First-principles data

Crystal & Case & Functional & Remark & ¹⁷O quadrupole coupling C_Q (eQV_zz/h) [MHz] \\
\hline
amorphous InGaZnO4 quenched at 3 K/ps & O atom (bonded to 3 In; 2.72 Å from the defect) at an O vacancy holding two H (charge +2; as one H on metal and a hydroxyl; the missing O was bonded to 2 In and 1 Ga; nearest metals Ga at 1.9 Å, In at 2.0 Å, In at 2.3 Å, Ga at 3.3 Å and Zn at 3.6 Å) & LAK on r²SCAN geometries & such values missed their lab check; a learned potential made the glass & 3.09 \\